compound & method & result \\
\hline
interfacial Si hop via Si⁰-Si³⁺-O in Si(110)/SiO$_{2}$ (model A, entry #7, 2.34 Å Si-Si bond, 131° Si-O-Si angle) & r2SCAN (VASP, on a learned potential's structure, mesh: 2) & site energy difference (final site minus initial site) -0.04 eV \\
a-Ti$_{0.33}$(Si,Ge)0.67/Si$_{0.5}$Ge$_{0.5}$ interface model 3 with As_Ge in plane 2 (site 3, first shell of 1 Ge and 3 Si) & DFT (r2SCAN) & volume expansion caused by the dopant -1.82 Å^3; remaining energy difference once the dopant is removed 0.00055 eV; size of the volume change retained after the dopant is taken out 0.20 Å^3 \\